tetragonal InLiHf$_{2}$ [No. 123] by r2SCAN-L → D(E) averaged from about 0.2 eV below to about 0.2 eV above E$_{F}$ 0.470 states/eV per atom, average Fermi velocity 3.278 10⁵ m/s
α-MnSe [Fm-3m] by r2SCAN+SOC (remark: not the ground state) → D(E) averaged from about 0.2 eV below to about 0.2 eV above E$_{F}$ 0.088 states/eV per atom, largest single-site spin moment (m$_{max}$) 4.514 Bohr magnetons, largest magnitude of the atomic orbital moment μ$_{L}$ 0.005 Bohr magnetons
BeTa [Cmcm] by v2-sregTM → D(E) averaged from about 0.2 eV below to about 0.2 eV above E$_{F}$ 0.643 states/eV per atom, average Fermi velocity 4.331 10⁵ m/s
rhombohedral InCd$_{2}$N [No. 166], using the Mg$_{2}$InN cell parameters by HSE06 → D(E) averaged from about 0.2 eV below to about 0.2 eV above E$_{F}$ 0.319 states/eV per atom, average Fermi velocity 5.391 10⁵ m/s
tetragonal PdLa$_{2}$Mg$_{2}$ [No. 139] by HISS → D(E) averaged from about 0.2 eV below to about 0.2 eV above E$_{F}$ 0.607 states/eV per atom
Hf2Pd2LiAg [Amm2] by HSE06 → D(E) averaged from about 0.2 eV below to about 0.2 eV above E$_{F}$ 0.272 states/eV per atom, Voigt–Reuss–Hill shear modulus 55.36 GPa, VRH-averaged elastic modulus E 144.2 GPa, Voigt-Reuss-Hill Poisson ratio ν$_{VRH}$ 0.302, longitudinal sound velocity v$_{l}$ (polycrystalline) 4.222 km/s, polycrystalline shear wave velocity 2.248 km/s
cubic ZnIrFeHf [No. 216] by LDA → D(E) averaged from about 0.2 eV below to about 0.2 eV above E$_{F}$ 1.079 states/eV per atom, average Fermi velocity 2.246 10⁵ m/s, electron spin polarization in an energy window around E$_{F}$ -64.77 %, Voigt–Reuss–Hill shear modulus 74.78 GPa, VRH-averaged elastic modulus E 201.2 GPa, elastic stiffness coefficient c$_{11}$ 278.2 GPa
Fe6ZnGe [P4/mmm], -1.6% biaxial strain in the (001) plane by AM05 → D(E) averaged from about 0.2 eV below to about 0.2 eV above E$_{F}$ 0.527 states/eV per atom, electron spin polarization in an energy window around E$_{F}$ -37.69 %, largest single-site spin moment (m$_{max}$) 2.428 Bohr magnetons
CaAuInGa [C2/m] by MS-B86bl → D(E) averaged from about 0.2 eV below to about 0.2 eV above E$_{F}$ 0.300 states/eV per atom
tetragonal AlAu$_{5}$Mg [No. 123] by r2SCAN+SOC → D(E) averaged from about 0.2 eV below to about 0.2 eV above E$_{F}$ 0.282 states/eV per atom
LaPtIn3 [I4mm], +2% biaxial strain in the (001) plane, other dimensions held by PBEsol → D(E) averaged from about 0.2 eV below to about 0.2 eV above E$_{F}$ 0.508 states/eV per atom
tetragonal ordered LaCuGe$_{0.5}$Si$_{0.5}$ [No. 99], using the La$_{2}$Ru$_{2}$GeSi cell parameters by r2SCAN+SOC → D(E) averaged from about 0.2 eV below to about 0.2 eV above E$_{F}$ 0.451 states/eV per atom
InB3Sb2As2 [Amm2] by r2SCAN+D3(BJ) → D(E) averaged from about 0.2 eV below to about 0.2 eV above E$_{F}$ 0.168 states/eV per atom
trigonal Ga$_{2}$CrO$_{4}$ [No. 164] by PBEsol → D(E) averaged from about 0.2 eV below to about 0.2 eV above E$_{F}$ 0.321 states/eV per atom, electron spin polarization in an energy window around E$_{F}$ 74.20 %, largest single-site spin moment (m$_{max}$) 3.518 Bohr magnetons
tetragonal ZnAg$_{2}$Ni$_{2}$ [No. 139] by LAK → D(E) averaged from about 0.2 eV below to about 0.2 eV above E$_{F}$ 0.375 states/eV per atom
Pb3HgS4 [P4/mmm] by vdW-DF → D(E) averaged from about 0.2 eV below to about 0.2 eV above E$_{F}$ 0.043 states/eV per atom, Voigt–Reuss–Hill shear modulus 25.15 GPa, VRH-averaged elastic modulus E 64.01 GPa, elastic stiffness coefficient c$_{11}$ 76.69 GPa, elastic stiffness coefficient c$_{12}$ 40.37 GPa, elastic stiffness coefficient c$_{13}$ 20.06 GPa
CsCl-type RuV, -1.5% (110) biaxial strain by TM → D(E) averaged from about 0.2 eV below to about 0.2 eV above E$_{F}$ 1.547 states/eV per atom, average Fermi velocity 3.051 10⁵ m/s, strain energy 8.249 meV atom⁻¹, average in-plane stress (σ$_{xx}$ + σ$_{yy}$)/2 (tensile > 0) -6.776 GPa
orthorhombic TaSi$_{2}$ [No. 63] by SG4 → D(E) averaged from about 0.2 eV below to about 0.2 eV above E$_{F}$ 0.430 states/eV per atom
D019 Ir$_{3}$Mo by HSEsol+SOC → D(E) averaged from about 0.2 eV below to about 0.2 eV above E$_{F}$ 0.439 states/eV per atom
cubic InSc$_{2}$Mg [No. 225] by BLYP → D(E) averaged from about 0.2 eV below to about 0.2 eV above E$_{F}$ 0.929 states/eV per atom, average Fermi velocity 2.197 10⁵ m/s
K2HfNbO6 [Fm-3m] by PBEsol → D(E) averaged from about 0.2 eV below to about 0.2 eV above E$_{F}$ 0.519 states/eV per atom, Voigt–Reuss–Hill shear modulus 95.75 GPa, VRH-averaged elastic modulus E 241.1 GPa, elastic stiffness coefficient c$_{11}$ 370.0 GPa, elastic stiffness coefficient c$_{12}$ 65.14 GPa, elastic stiffness coefficient c$_{44}$ 69.50 GPa
B1 ZrC, biaxially strained by +3% in the (110) plane, cell otherwise fixed by LDA → D(E) averaged from about 0.2 eV below to about 0.2 eV above E$_{F}$ 0.158 states/eV per atom, average Fermi velocity 5.414 10⁵ m/s, strain energy 40.05 meV atom⁻¹, average in-plane stress (σ$_{xx}$ + σ$_{yy}$)/2 (tensile > 0) 15.94 GPa
tetragonal InLa$_{2}$Ge [No. 123] by WC → D(E) averaged from about 0.2 eV below to about 0.2 eV above E$_{F}$ 0.734 states/eV per atom, average Fermi velocity 3.381 10⁵ m/s
SrPdAg4 [P-6m2] by optB86b-vdW → D(E) averaged from about 0.2 eV below to about 0.2 eV above E$_{F}$ 0.287 states/eV per atom
tetragonal NiHfSc [No. 129] by r²SCAN → D(E) averaged from about 0.2 eV below to about 0.2 eV above E$_{F}$ 0.846 states/eV per atom, Drude plasma energy ħω_p averaged over directions 3.237 eV, intraband plasma frequency ω$_{p}$ (E ∥ ab) 3.273 eV, ω$_{p}$ ∥ c 3.164 eV, product of resistivity and electron mean free path, averaged over directions 14.60 10⁻¹⁶ Ω m², ρλ figure of merit for basal-plane transport 14.80 10⁻¹⁶ Ω m²
Ta3Nb5 [P4/mmm] by r2SCAN+D3(BJ)+SOC → D(E) averaged from about 0.2 eV below to about 0.2 eV above E$_{F}$ 1.414 states/eV per atom
tetragonal Hg$_{2}$La$_{3}$ [No. 139] by HSEsol → D(E) averaged from about 0.2 eV below to about 0.2 eV above E$_{F}$ 1.010 states/eV per atom
gamma AlTi, shear strain of +1.2% between the [001] and [110] directions by LDA → D(E) averaged from about 0.2 eV below to about 0.2 eV above E$_{F}$ 0.895 states/eV per atom, average Fermi velocity 3.712 10⁵ m/s, strain energy 0.864 meV atom⁻¹, tangential stress 1.508 GPa
trigonal Al$_{3}$IrTi [No. 156] by HSE06 → D(E) averaged from about 0.2 eV below to about 0.2 eV above E$_{F}$ 0.426 states/eV per atom, Voigt–Reuss–Hill shear modulus 69.03 GPa, VRH-averaged elastic modulus E 178.2 GPa, elastic stiffness coefficient c$_{11}$ 246.8 GPa, elastic stiffness coefficient c$_{12}$ 119.5 GPa, elastic stiffness coefficient c$_{13}$ 69.28 GPa
SrZnSi [P63/mmc] by SCAN → D(E) averaged from about 0.2 eV below to about 0.2 eV above E$_{F}$ 0.211 states/eV per atom
trigonal SnSe [No. 156], -2.4% (0001) biaxial strain by rMS-RPBEl → D(E) averaged from about 0.2 eV below to about 0.2 eV above E$_{F}$ 0.049 states/eV per atom
hexagonal Pt$_{5}$Ca [No. 191], using the CePt$_{5}$ cell parameters by r²SCAN → D(E) averaged from about 0.2 eV below to about 0.2 eV above E$_{F}$ 0.578 states/eV per atom